Simulation summary

PBEsol predicts that TaCrTiC (P-3m1) (at 15 GPa) has an electronic density of states near the Fermi level (within about 0.2 eV) of 0.935 states/eV per atom.
PBEsol gives Sc3V3Bi2 (Amm2) (at 0.5 GPa) (remark: doubtful) an electronic density of states near the Fermi level (within about 0.2 eV) of 1.177 states/eV per atom.
r2SCAN predicts that TiHfGe<sub>2</sub>Si<sub>2</sub> (C2) has an electronic density of states near the Fermi level (within about 0.2 eV) of 0.323 states/eV per atom.
PBEsol predicts that rock-salt TaC (Fm-3m) has an electronic density of states near the Fermi level (within about 0.2 eV) of 0.315 states/eV per atom and an average band velocity magnitude at E<sub>F</sub> of 9.576 10⁵ m/s.
PBE+D3 predicts that Hg<sub>2</sub>PCl (P3m1) has an electronic density of states near the Fermi level (within about 0.2 eV) of 0.161 states/eV per atom.
PBE+D3(BJ) predicts that ZrS2 (P-3m1) (on the lattice of TiS2) has an electronic density of states near the Fermi level (within about 0.2 eV) of 0.118 states/eV per atom.
LDA gives K<sub>2</sub>Mg<sub>5</sub>Sn<sub>3</sub> (I4/mmm) (remark: doubtful) an electronic density of states near the Fermi level (within about 0.2 eV) of 0.210 states/eV per atom.
LDA (VWN) predicts that Ag (Im-3m) has an electronic density of states near the Fermi level (within about 0.2 eV) of 0.286 states/eV per atom and an average band velocity magnitude at E<sub>F</sub> of 13.65 10⁵ m/s.
r2SCAN predicts that CsCl-type RuAl has an electronic density of states near the Fermi level (within about 0.2 eV) of 0.746 states/eV per atom, an average band velocity magnitude at E<sub>F</sub> of 5.870 10⁵ m/s, an isotropically averaged Drude plasma energy of 8.041 eV and a direction-averaged ρλ of 5.541 10⁻¹⁶ Ω m².
r2SCAN gives a freestanding sheet of WMoReS<sub>6</sub> (-1.2% uniaxial strain in its plane, at right angles to a shortest lattice vector) an electronic density of states near the Fermi level (within about 0.2 eV) of 0.482 states/eV per atom, an E<sub>strain</sub> of 1.558 meV per atom and a uniaxial membrane stress (negative in compression) of -1.226 N/m.
r2SCAN gives ZrHfCN (Cm) (+3% biaxial strain in the (010) plane) an electronic density of states near the Fermi level (within about 0.2 eV) of 0.247 states/eV per atom, an E<sub>strain</sub> of 36.76 meV per atom and an average of the two in-plane principal stresses (tension taken as positive) of 15.41 GPa.
LDA predicts that CoCuGa<sub>3</sub> (P3m1) (on the lattice of CoCuAl3) has an electronic density of states near the Fermi level (within about 0.2 eV) of 0.288 states/eV per atom.
PBEsol predicts that La<sub>2</sub>TiMnS<sub>6</sub> (Fm-3m) has an electronic density of states near the Fermi level (within about 0.2 eV) of 0.422 states/eV per atom, a spin polarisation near the Fermi level of -17.50 % and a maximum site-projected spin moment of 2.734 Bohr magnetons.
PBE predicts that Zr<sub>3</sub>TiN<sub>4</sub> (R-3m) has an electronic density of states near the Fermi level (within about 0.2 eV) of 0.339 states/eV per atom.
rev-vdW-DF2 predicts that Ga<sub>4</sub>SeTe<sub>5</sub> (C2/m) (on the lattice of Sb4SeTe5) has an electronic density of states near the Fermi level (within about 0.2 eV) of 0.585 states/eV per atom.
WC gives La2CdSiO6 (P4/mmm) (remark: doubtful) an electronic density of states near the Fermi level (within about 0.2 eV) of 0.060 states/eV per atom.
PBEsol predicts that RuCo<sub>2</sub>Cu (Imm2) (-1.5% uniaxial strain along [010]) has an electronic density of states near the Fermi level (within about 0.2 eV) of 1.277 states/eV per atom, an average band velocity magnitude at E<sub>F</sub> of 2.115 10⁵ m/s, a spin polarisation near the Fermi level of -8.05 %, a maximum site-projected spin moment of 1.258 Bohr magnetons, an E<sub>strain</sub> of 2.559 meV per atom and a uniaxial stress (tension positive) of -4.866 GPa.
PBE gives PdNiGe2 (P21/m) an electronic density of states near the Fermi level (within about 0.2 eV) of 0.369 states/eV per atom.
rSCAN predicts that La<sub>2</sub>TiGaS<sub>6</sub> (Fm-3m) has an electronic density of states near the Fermi level (within about 0.2 eV) of 0.541 states/eV per atom.
TPSS predicts that ZrTiSi<sub>2</sub> (P2<sub>1</sub>/m) (+1% biaxial strain in the (010) plane) has an electronic density of states near the Fermi level (within about 0.2 eV) of 0.320 states/eV per atom.
PBE+D3(BJ) gives CuGaS<sub>2</sub> (P4/mmm) (on the lattice of CuGaSe2) an electronic density of states near the Fermi level (within about 0.2 eV) of 0.465 states/eV per atom and an average band velocity magnitude at E<sub>F</sub> of 6.203 10⁵ m/s.
rev-vdW-DF2 predicts that GePb<sub>2</sub>C<sub>3</sub> (P3m1) has an electronic density of states near the Fermi level (within about 0.2 eV) of 0.296 states/eV per atom.
r2SCAN predicts that Ni<sub>3</sub>In<sub>2</sub>PBr (R3m) (+2% biaxial strain in the (0001) plane) has an electronic density of states near the Fermi level (within about 0.2 eV) of 0.411 states/eV per atom.
WC gives V2MoRu (Fm-3m) (at 3 GPa) an electronic density of states near the Fermi level (within about 0.2 eV) of 0.535 states/eV per atom.